{"formula": "the gas-phase reaction SbCl2(NEtMe) → SbCl2 + NEtMe", "xc": "a collision-limit estimate on PBE0-D3(BJ)", "remark": "not checked against measurements", "log10 of an upper bound on the high-pressure rate constant in s⁻¹ at 200 °C": -5.0, "log10 of an upper bound on the high-pressure rate constant in s⁻¹ at 300 °C": -0.7, "log10 of an upper bound on the high-pressure rate constant in s⁻¹ at 400 °C": 2.3}
{"formula": "rock salt MgO", "case": "Co at the Mg position (Co_Mg), q = +1, defect density 1×10²⁰ cm⁻³, without phonon-carrier scattering", "xc": "r2SCAN + T-matrix and Boltzmann transport", "remark": "this method missed its lab check on dopants that give free carriers; the defect's scattering is probably a little low", "lattice thermal conductivity at 300 K with a boundary scattering length of 20 nm [W m⁻¹ K⁻¹]": 18.0, "lattice thermal conductivity at 300 K with a boundary scattering length of 100 nm [W m⁻¹ K⁻¹]": 28.8, "lattice thermal conductivity at 300 K with a boundary scattering length of 1000 nm [W m⁻¹ K⁻¹]": 38.8}
{"formula": "wurtzite Al₀.₆₇Sc₀.₃₃N alloyed with Mg and Ti at 8.33% and 8.33% of the cation sites, respectively", "case": "unstressed, disorder represented by a single Al₂₄Sc₁₆Ti₄Mg₄N₄₈ quasirandom cell", "xc": "r2SCAN+rVV10", "remark": "not checked against measurements", "a-axis lattice constant [Å]": 3.324, "c [Å]": 4.922}
{"formula": "AlN with an amorphous structure", "case": "reaction Al-N + HCl → Al-Cl + H-N of one molecule with one Al-N bond, at one 1.86 Å bond picked for a low transition state and for a low product, with the attacked Al bonded to 4 N, and the leaving N to 4 Al at angles of 86°, 107° and 162° to the bond", "xc": "PBE0-D3(BJ) on r2SCAN+rVV10 geometries", "remark": "a learned potential made the glass; the molecule falls apart with no barrier; the attacked bond doesn't fully break", "theoretical Γ-point band gap of the product supercell [eV]": 4.32}
{"formula": "ZnMe2 adsorbed on hydroxylated wurtzite ZnO(10-10), with 3.0 terminal OH, 3.0 bridging OH and 3.0 H2O per nm²", "case": "intact molecule, surface coverage 0.75 nm^-2", "xc": "r2SCAN+rVV10", "remark": "not checked against measurements", "adsorption energy E_ads (negative = exothermic) [eV]": -0.62}
{"formula": "(2×1) phase of H on Si(100) with all dimers doubly occupied (one H per dimer atom)", "case": "ordered monolayer of the alkyne C20H38 (Si-H* + R-C≡CH → Si-CH=CHR*, R = octadecyl), molecules packed at 3.38 per nm², 2 to a cell", "xc": "rev-vdW-DF2", "number of gauche defects in the tails [per cell]": 0, "average number of molecule–surface bonds [per molecule]": 1, "mean molecule–substrate carbon–silicon bond distance [Å]": 1.88}
{"formula": "reaction 4 AlH3(N(CH3)3)(g) + RuOF4(g) → Ru(s) + 4 AlF(g) + 4 N(CH3)3(g) + 5 H2(g) + H2O(g)", "xc": "r2SCAN+rVV10//rev-vdW-DF2", "remark": "this method missed its lab check, putting depositions too far uphill", "ΔE_el for the reaction [eV]": -2.93, "Gibbs free energy change at 200 °C for gaseous reactants and products each at 1 bar [eV]": -8.93, "Gibbs free energy change at 300 °C for gaseous reactants and products each at 1 bar [eV]": -10.12, "Gibbs free energy change at 400 °C for gaseous reactants and products each at 1 bar [eV]": -11.32}
{"formula": "Ta((CH3)3CN)(HN(CH3)2)(N(CH3)2)2N adsorbed on N-terminated ε-TaN(10-11)", "xc": "rev-vdW-DF2", "net adsorbate charge (Bader partitioning of the electron density) [e]": -0.91, "work function shift on adsorption at 1 adsorbate per 1.96 nm² [eV]": -0.59, "wavenumber of the stiffest harmonic adsorbate mode [1/cm]": 3266}
{"formula": "Ruddlesden-Popper form of Sr₃Zr₂O₇", "case": "fully relaxed, space group Cmc2_1, axes of the ideal Ruddlesden-Popper cell with a ≤ b", "xc": "DFT-LDA", "remark": "not checked against measurements", "polar displacement parallel to a averaged over zirconium sites [Å]": 0.020, "average Zr polar off-centering along b [Å]": 0.020, "c component of the average Zr polar displacement [Å]": 0.000, "P_ion (formal charges) [μC/cm²]": 7.0}
{"formula": "the reaction HCO* → CO* + H* on Si-terminated TaSi2(10-12)", "xc": "harmonic transition-state theory on rev-vdW-DF2", "remark": "this method missed its lab check on barriers; the surface itself rearranges", "log10 of the forward rate constant in s⁻¹ at 200 °C": 5.8, "log10 of the forward rate constant in s⁻¹ at 300 °C": 7.2, "log10 of the forward rate constant in s⁻¹ at 400 °C": 8.2, "log10 of the site-normalized backward rate constant in s⁻¹ at unit coverages, 300 °C": 3.8}
{"formula": "(0001) surface of β-Si₃N₄ with OH and NH coverages of 6.0 and 6.0 nm⁻²", "case": "N atom (in C8H25HfN4; bonded to H, 2 C and Hf; donating an H bond to O) of reacted Hf(NMe2)4 (turned into C8H25HfN4 (with H from the slab, on O)), adsorbate coverage of 0.67 per nm²", "xc": "PBEsol ΔSCF on r2SCAN+rVV10 geometries", "remark": "not checked against measurements; the surface is metastable, as it has a lower form; other products may be lower", "ΔE_B(N 1s) vs. N bonded to 2 C and 1 Hf in Hf(NMe2)4(g) [eV]": 2.65}
{"formula": "GaAs (F-43m) with Se on 3.7% of the As sites (8.1×10²⁰ cm⁻³)", "case": "periodic array of neutral dopants, at the undoped r2SCAN lattice, no spin-orbit coupling", "xc": "LAK on r2SCAN geometries", "remark": "the same calculation in HSE06 missed its lab check; the sampled k-points may miss some valleys", "electron effective mass from the plasma frequency [m0]": 0.226, "ω_p (unscreened) [eV]": 2.23}